Simulation summary

| Formula | Space group | Theory | Result |
|---|---|---|---|
| C₁₁H₁₅N₃O₅ | #4 | r2SCAN+rVV10 | mean Bader effective charge QB of C 0.53 e; mean Bader effective charge QB of H 0.10 e; mean Bader effective charge QB of O -1.15 e; mean Bader effective charge QB of N -0.52 e |
| K₂GeO₃ | #36 | r²SCAN | mean Bader effective charge QB of K 0.85 e; mean Bader effective charge QB of Ge 2.40 e; mean Bader effective charge QB of O -1.37 e |
| BiPtTeO₆ | #163 | r²SCAN | mean Bader effective charge QB of Bi 2.01 e; mean Bader effective charge QB of Pt 1.52 e; mean Bader effective charge QB of Te 3.01 e; mean Bader effective charge QB of O -1.09 e |
| Sr₂YPdO₆ | #14 | r²SCAN | mean Bader effective charge QB of Sr 1.62 e; mean Bader effective charge QB of Y 2.17 e; mean Bader effective charge QB of Pd 1.66 e; mean Bader effective charge QB of O -1.18 e |
| RbK₂Au₃As₂ | #166 | r2SCAN+rVV10 | mean Bader effective charge QB of Rb 0.78 e; mean Bader effective charge QB of K 0.78 e; mean Bader effective charge QB of Au -0.39 e; mean Bader effective charge QB of As -0.58 e |
| LaPdGa₂ | #65 | r²SCAN | mean Bader effective charge QB of La 1.56 e; mean Bader effective charge QB of Pd -1.01 e; mean Bader effective charge QB of Ga -0.27 e |
| Li₆Eu₂P₅ | #139 | r²SCAN | mean Bader effective charge QB of Li 0.85 e; mean Bader effective charge QB of Eu 1.44 e; mean Bader effective charge QB of P -1.60 e |
| Ba₂BrCl₃ | #115 | r2SCAN+rVV10 | mean Bader effective charge QB of Ba 1.62 e; mean Bader effective charge QB of Br -0.77 e; mean Bader effective charge QB of Cl -0.82 e |
| CaAg₂Ga | #166 | r²SCAN | mean Bader effective charge QB of Ca 1.42 e; mean Bader effective charge QB of Ag -0.66 e; mean Bader effective charge QB of Ga -0.11 e |
| Ir₃Si | #140 | r²SCAN | mean Bader effective charge QB of Ir -0.54 e; mean Bader effective charge QB of Si 1.61 e |
| Rh₁₂Si₅ | #87 | r²SCAN | mean Bader effective charge QB of Rh -0.42 e; mean Bader effective charge QB of Si 1.01 e |
| YAu₂Ga₂ | #139 | r²SCAN | mean Bader effective charge QB of Y 1.86 e; mean Bader effective charge QB of Au -1.31 e; mean Bader effective charge QB of Ga 0.38 e |